{"compound": "tungsten", "space_group": "Im-3m", "method": "RPBE on rescaled r²SCAN geometries", "remark": "not checked against measurements", "ballistic conductance per cross-sectional area of the bulk crystal for [1-1-1] transport at 300 K [×10¹⁵ S/m²]": 0.862}